With DFT-HSE06, we obtain for a Nb dopant on a Hf site in HfNiSi2Ti in #119 (1 in 5) a substitutional energy of 0.73 eV.
Calculations on the (10-10) surface plane of Cu2LiP2Yb in #164 (3.4 Å film) with DFT-r2SCAN (remark: doubtful) yield a density of states N(E) averaged over approximately E_F ± 0.2 eV of 1.027 states/eV per atom.
Calculations on MnSnS4 in P2/m with r²SCAN+rVV10 (remark: doubtful: it includes the strain energy of another functional's geometry) yield a ΔE_f of -0.66 eV per atom.
With DFT-r2SCAN, we obtain for P substituting for Si (site 4 of 4) in TiSi4C5 in Cm (1 in 12) (remark: doubtful: the moment doesn't fit the electron count, so bands are partly filled on this k-mesh) a total spin moment per cell of 0.534 Bohr magnetons and a highest spin magnetic moment among all atomic sites of 0.109 Bohr magnetons.